{"compound": "gas-phase dissociation SnCl(OEt)⁻ → SnCl⁻ + OEt", "method": "ωB97M-V//ωB97X-D3(BJ)", "remark": "not checked against measurements; a structure keeps a stray imaginary mode", "dissociation energy at 0 K [eV]": 3.15}
{"compound": "gas-phase dissociation C2F4⁻ → CF2⁻ + CF2", "system": "parent molecule: tetrafluoroethylene", "method": "ωB97M-V//ωB97X-D3(BJ)", "remark": "not checked against measurements; the ion is at best metastable", "dissociation energy at 0 K [eV]": 2.62}
{"compound": "gas-phase dissociation i-C3F7CN⁺ (much stretched) → CF3CFCN + CF3⁺", "system": "parent molecule: heptafluoroisobutyronitrile", "method": "ωB97M-V//ωB97X-D3(BJ)", "remark": "not checked against measurements; DFT may falsely share the charge between the ion's pieces", "dissociation energy at 0 K [eV]": 0.05}
{"compound": "the gas-phase dissociation HMe-amd⁺ → CH3NCCH3 + NHMe⁺ (rearranged)", "system": "parent molecule: N,N'-dimethylacetamidine", "method": "ωB97M-V//ωB97X-D3(BJ)", "remark": "not checked against measurements", "dissociation energy at 0 K [eV]": 2.01}
{"compound": "gas-phase dissociation TaPhF4⁻ → TaPhF3 + F⁻", "method": "ωB97M-V//ωB97X-D3(BJ)", "remark": "not checked against measurements", "dissociation energy at 0 K [eV]": 4.00}
{"compound": "gas-phase dissociation GeMe3(NMe2)⁺ → GeMe3 + NMe2⁺", "method": "ωB97M-V//ωB97X-D3(BJ)", "remark": "not checked against measurements; a ground state's spin is unsure; the ion is taken intact, though it has a lower isomer", "dissociation energy at 0 K [eV]": 4.83}
{"compound": "anion dissociation (Ta(CF3)F4⁻ → Ta(CF3)F3⁻ + F, gas phase)", "method": "ωB97M-V//ωB97X-D3(BJ)", "remark": "not checked against measurements", "dissociation energy at 0 K [eV]": 5.81}
{"compound": "gas-phase dissociation ZrCl3(OiPr)⁻ → ZrCl3 + OiPr⁻", "method": "ωB97M-V//ωB97X-D3(BJ)", "remark": "not checked against measurements", "dissociation energy at 0 K [eV]": 4.36}
{"compound": "VS2⁺(g) dissociating from its rearranged geometry to VS(g) and S⁺(g)", "method": "ωB97M-V//ωB97X-D3(BJ)", "remark": "not checked against measurements; unsure, as CCSD(T) disagrees; spin-contaminated", "dissociation energy at 0 K [eV]": 6.93}
{"compound": "loss of neutral CO from Mn(CO)4⁻ to form Mn(CO)3⁻ in the gas phase", "method": "ωB97M-V//ωB97X-D3(BJ)", "remark": "not checked against measurements; the double hybrid and the other functionals disagree; a ground state's spin is unsure; spin-contaminated", "dissociation energy at 0 K [eV]": 1.89}
{"compound": "the gas-phase dissociation IrO2F⁺ → IrOF + O⁺", "method": "ωB97M-V//ωB97X-D3(BJ)", "remark": "not checked against measurements", "dissociation energy at 0 K [eV]": 6.92}
{"compound": "Bi⁻ + Br dissociation channel of gas-phase BiBr⁻", "method": "ωB97M-V//ωB97X-D3(BJ)", "remark": "not checked against measurements", "dissociation energy at 0 K [eV]": 3.24}
{"compound": "gas-phase dissociation AlH(NEtMe)⁺ → AlH⁺ + NEtMe", "method": "ωB97M-V//ωB97X-D3(BJ)", "remark": "not checked against measurements", "dissociation energy at 0 K [eV]": 4.39}
{"compound": "gas-phase dissociation SnCl3(StBu)⁺ → SnCl3⁺ + StBu", "method": "ωB97M-V//ωB97X-D3(BJ)", "remark": "not checked against measurements", "dissociation energy at 0 K [eV]": 2.42}
{"compound": "gas-phase dissociation LaCl3(OMe2)⁻ → LaCl2(OMe2) + Cl⁻", "method": "ωB97M-V//ωB97X-D3(BJ)", "remark": "not checked against measurements", "dissociation energy at 0 K [eV]": 2.60}
{"compound": "gas-phase fragmentation of WClBr⁺ to Cl⁺ and neutral WBr", "method": "ωB97M-V//ωB97X-D3(BJ)", "remark": "not checked against measurements", "dissociation energy at 0 K [eV]": 9.55}
{"compound": "gas-phase fragmentation reaction [SiH(NH2)2]⁺ → [NH2]⁺ + SiH(NH2)", "method": "ωB97M-V//ωB97X-D3(BJ)", "remark": "not checked against measurements", "dissociation energy at 0 K [eV]": 8.04}
{"compound": "gas-phase dissociation EtCOOH⁺ → C2H5⁺ + HOCO", "system": "parent molecule: propionic acid", "method": "ωB97M-V//ωB97X-D3(BJ)", "remark": "not checked against measurements", "dissociation energy at 0 K [eV]": 1.78}
{"compound": "the gas-phase dissociation MoCl5(OH)⁻ → MoCl4(OH) + Cl⁻", "method": "ωB97M-V//ωB97X-D3(BJ)", "remark": "not checked against measurements; far from the other functionals", "dissociation energy at 0 K [eV]": 2.33}
{"compound": "gas-phase dissociation TeH(OMe)⁺ → Te(OMe) + H⁺", "method": "ωB97M-V//ωB97X-D3(BJ)", "remark": "not checked against measurements", "dissociation energy at 0 K [eV]": 7.71}
{"compound": "gas-phase dissociation GaH(OMe)2⁻ → Ga(OMe)2⁻ + H", "method": "ωB97M-V//ωB97X-D3(BJ)", "remark": "not checked against measurements", "dissociation energy at 0 K [eV]": 1.50}
{"compound": "the gas-phase dissociation CH2FCH2⁺ (rearranged) → C2H4⁺ + F", "system": "parent molecule: 2-fluoroethyl radical", "method": "ωB97M-V//ωB97X-D3(BJ)", "remark": "not checked against measurements", "dissociation energy at 0 K [eV]": 4.66}
{"compound": "the gas-phase dissociation SiH2FBr⁺ → SiH2Br + F⁺", "method": "ωB97M-V//ωB97X-D3(BJ)", "remark": "not checked against measurements", "dissociation energy at 0 K [eV]": 13.19}
{"compound": "the gas-phase dissociation CHF2CF2⁺ → C2F4 + H⁺", "system": "parent molecule: 1,1,2,2-tetrafluoroethyl radical", "method": "ωB97M-V//ωB97X-D3(BJ)", "remark": "not checked against measurements", "dissociation energy at 0 K [eV]": 6.75}